{"formula": "gaseous Ni(CO)2(NH3)", "case": "name: amminedicarbonylnickel", "xc": "binary-encounter-Bethe (BEB) theory on Hartree-Fock orbitals with an ωB97M-V threshold", "remark": "not checked against measurements; its ionization threshold is unsure", "total electron-impact ionization cross section at 10 eV [Å²]": 0.449, "total electron-impact ionization cross section at 12 eV [Å²]": 0.828, "total electron-impact ionization cross section at 15 eV [Å²]": 1.47}
{"formula": "gaseous MoBr2(CO)2", "case": "name: dibromodicarbonylmolybdenum", "xc": "binary-encounter-Bethe (BEB) theory on G0W0 levels//ωB97X-D3(BJ)", "remark": "not checked against measurements", "total electron-impact ionization cross section at 10 eV [Å²]": 0.301, "total electron-impact ionization cross section at 12 eV [Å²]": 1.35, "total electron-impact ionization cross section at 15 eV [Å²]": 4.12, "total electron-impact ionization cross section at 20 eV [Å²]": 8.46, "total electron-impact ionization cross section at 30 eV [Å²]": 14.4, "total electron-impact ionization cross section at 50 eV [Å²]": 18.8}
{"formula": "gaseous TiOBr", "case": "name: bromooxotitanium", "xc": "binary-encounter-Bethe (BEB) theory on Hartree-Fock orbitals with an ωB97M-V threshold", "remark": "not checked against measurements; its ionization threshold is unsure", "total electron-impact ionization cross section at 10 eV [Å²]": 0.0548, "total electron-impact ionization cross section at 12 eV [Å²]": 0.435}
{"formula": "gaseous Rh(OMe)3", "case": "name: trimethoxorhodium", "xc": "binary-encounter-Bethe (BEB) theory on G0W0 levels//ωB97X-D3(BJ)", "remark": "not checked against measurements", "total electron-impact ionization cross section at 10 eV [Å²]": 0.331, "total electron-impact ionization cross section at 12 eV [Å²]": 1.20, "total electron-impact ionization cross section at 15 eV [Å²]": 3.19, "total electron-impact ionization cross section at 20 eV [Å²]": 7.49, "total electron-impact ionization cross section at 30 eV [Å²]": 13.8, "total electron-impact ionization cross section at 50 eV [Å²]": 19.4}
{"formula": "gaseous Rh(OH)", "case": "name: hydroxorhodium", "xc": "binary-encounter-Bethe (BEB) theory on Hartree-Fock orbitals with an ωB97M-V threshold", "remark": "not checked against measurements", "total electron-impact ionization cross section at 10 eV [Å²]": 0.126, "total electron-impact ionization cross section at 12 eV [Å²]": 0.579}
{"formula": "gaseous SiCl2(NHMe2)", "case": "name: dichloro(dimethylamine)silicon", "xc": "binary-encounter-Bethe (BEB) theory on G0W0 levels//ωB97X-D3(BJ)", "remark": "not checked against measurements", "total electron-impact ionization cross section at 10 eV [Å²]": 0.429, "total electron-impact ionization cross section at 12 eV [Å²]": 1.29, "total electron-impact ionization cross section at 15 eV [Å²]": 3.68, "total electron-impact ionization cross section at 20 eV [Å²]": 8.09, "total electron-impact ionization cross section at 30 eV [Å²]": 14.2, "total electron-impact ionization cross section at 50 eV [Å²]": 18.7}
{"formula": "gaseous SbCl3(PH3)", "case": "name: trichloro(phosphine)antimony", "xc": "binary-encounter-Bethe (BEB) theory on G0W0 levels//ωB97X-D3(BJ)", "remark": "not checked against measurements", "total electron-impact ionization cross section at 10 eV [Å²]": 0.000502, "total electron-impact ionization cross section at 12 eV [Å²]": 0.684, "total electron-impact ionization cross section at 15 eV [Å²]": 3.60, "total electron-impact ionization cross section at 20 eV [Å²]": 8.79, "total electron-impact ionization cross section at 30 eV [Å²]": 15.3, "total electron-impact ionization cross section at 50 eV [Å²]": 19.7}
{"formula": "gaseous PtBr(CO)", "case": "name: bromo(carbonyl)platinum", "xc": "binary-encounter-Bethe (BEB) theory on G0W0 levels//ωB97X-D3(BJ)", "remark": "not checked against measurements", "total electron-impact ionization cross section at 10 eV [Å²]": 0.0913, "total electron-impact ionization cross section at 12 eV [Å²]": 1.00, "total electron-impact ionization cross section at 15 eV [Å²]": 3.09, "total electron-impact ionization cross section at 20 eV [Å²]": 6.07, "total electron-impact ionization cross section at 30 eV [Å²]": 10.1, "total electron-impact ionization cross section at 50 eV [Å²]": 13.2}